Crystal; Space group; System; Method; Surface energy [J/m2]
2H-MoSe2; P63/mmc; (0001) surface; r2SCAN+rVV10; 0.2